Simulation summary

Within PBEsol, ordered Sn0.1Ge0.3Si0.6 [R3m, no. 160] (remark: without LO-TO splitting) is found to have a highest zone-center phonon of 470 cm⁻¹.